| Formula | Symmetry | Functional | Remark | Result |
|---|---|---|---|---|
| VNbCB | R3m | r²SCAN | - | mean Fermi velocity ⟨v_F⟩ 3.844 10⁵ m/s |
| SnBi | P63/mmc | GGA-PBE | doubtful | mean Fermi velocity ⟨v_F⟩ 6.884 10⁵ m/s; E − E(Cmce) 24.54 meV per atom |